Calculated properties

We ran optB88-vdW on Ti3CN2 (I4/mmm) (keeping the Zr3CN2 lattice) and found that its DOS within ~0.2 eV of EF is 0.472 states/eV per atom.

We ran PBEsol0 on ordered AlP0.5Sb0.5 (P-4m2) (+2% axial strain along [100] at fixed cross-section) and found that its theoretical Eg^dir is 1.790 eV.

When GaBNP (P3m1) is calculated with PBEsol on HSE06 bands + SOC, the hole mobility in the ab plane at 300 K is 270.7 cm²/(V s), the hole mobility μh along [001] at 300 K is 79.04 cm²/(V s), the average μh in the strain plane at 300 K is 270.7 cm²/(V s) and the hole mobility perpendicular to the strained plane at 300 K is 79.04 cm²/(V s).

When strontium fluoride (Fm-3m) (keeping the BaF2 lattice) is calculated with PBEsol (remark: without LO-TO splitting), the highest-frequency Γ mode without LO–TO splitting is 207 cm-1. In experiments on unstrained SrF2 (fluorite, Fm-3m), the highest zone-centre phonon is 383 cm⁻¹ (300 K).